Computed values

[transition-state theory on PBEsol with r2SCAN+rVV10's prefactor] single Cu adatom on Si-substituted Mo(110) (Si in 1/4 of the top layer) (remark: not checked against measurements; the added element's arrangement is assumed): hopping rate per path in the easiest direction at 25 °C = 580000 s⁻¹, hopping rate per path in the easiest direction at 100 °C = 1.3e+07 s⁻¹, hopping rate per path in the easiest direction at 250 °C = 4.3e+08 s⁻¹, hopping rate per path in the easiest direction at 400 °C = 3.1e+09 s⁻¹